W₂Re₂S₇Se [P3m1] | DFT (PBE) | electronic density of states near the Fermi level (within about 0.4 eV): 0.386 states/eV per atom
rock-salt NbC [Fm-3m] | SCAN | electronic density of states near the Fermi level (within about 0.2 eV): 0.351 states/eV per atom | average Fermi velocity: 8.508 10⁵ m/s
TaSnSe4, sheet | PW91 | WF: 5.2 eV
YNi2Ga [Pnma] | DFT (PBE) | total magnetic moment per atom: 0.0 μ_B/atom
ordered Zr₀.₂₅Ti₀.₇₅O₂ [Cm], biaxially strained by +3% in the (010) plane | DFT (PBEsol) | lattice parameter a: 10.88 Å | b-axis lattice constant: 3.747 Å | c-axis length: 7.879 Å | ρ: 4.014 g/cm3 | average nearest-neighbor distance: 1.924 Å | minimum distance from Ti to its nearest neighbors: 1.866 Å
Cd6ZnSTe6 [Cm] | HSE06@PBE | theoretical Eg (direct): 1.410 eV
WVSi₄ [I4₁/amd] | MACE-MPA-0 (machine-learned potential) | VRH shear modulus G: 152.7 GPa | modulus of elasticity (Hill average): 376.9 GPa | elastic constant C11: 458.4 GPa | elastic constant C12: 94.14 GPa | elastic constant C13: 125.0 GPa | elastic constant C33: 529.4 GPa
Ti₄CoAl₇ [Imm2], biaxially strained by -1.5% in the (001) plane | DFT (PBE) | lattice parameter a: 3.827 Å | b-axis lattice constant: 3.855 Å | c-axis length: 24.50 Å | ρ: 4.036 g/cm3 | average nearest-neighbor distance: 2.705 Å | minimum distance from Ti to its nearest neighbors: 2.682 Å
TlGaSeTe [P6̄m2] | PBE+D3(BJ) | formation energy from the elements: -0.2 eV/atom
Hf₂WSiC₄ [P3m1], under 6 GPa | r2SCAN meta-GGA | average volume per atom: 13 Å3/atom
Sc2Ge2Te5 [P3m1], P3m1 order with 14% unlike pairs | DFT-LDA | electronic density of states near the Fermi level (within about 0.4 eV): 0.371 states/eV per atom
ordered In₀.₄Ga₀.₆N [C2], under uniaxial strain of -2% in the [010] direction | PET-MAD-S 1.6+D3(BJ) (machine-learned potential) | strain energy: 2.007 meV atom⁻¹ | stress along the uniaxial loading direction (positive for tension): -2.423 GPa